Computed values

formula & symmetry & functional & formation energy [eV/atom] \\
\hline
Zr$_5$Cs$_4$O$_{12}$ & P6$_3$/mmc & r²SCAN+rVV10 & -3.07 \\
Li$_4$TiO$_4$ (lithium orthotitanate) & Cmcm & r²SCAN+rVV10 & -2.61 \\
InScTlRbO$_4$ & P2/m & HSE06 & -1.92 \\
MoZn$_{14}$Mg$_6$Te$_3$O$_{32}$ & C2 & HSE06 & -1.74 \\
ZnHg$_8$Te$_9$ & C2 & r²SCAN+rVV10 & -0.18 \\
TiMn$_2$O$_5$ & C2/c & HSE06 & -2.31 \\
Pd$_2$Mg$_3$ & P4/mbm & r²SCAN & -0.55 \\
BaLaPd2As2O2 & Pmma & r²SCAN & -1.83 \\
RuCoAs & P$\bar{6}$2m & r²SCAN & -0.07 \\
Mn2ZrTe4 & P21/m & r²SCAN+rVV10 & -0.72 \\
CoHPO3·H2O & Pnma & r²SCAN+U+rVV10 & -1.46 \\
Mo$_3$Sb$_5$Te$_2$ & I4/mmm & r²SCAN+rVV10 & -0.16 \\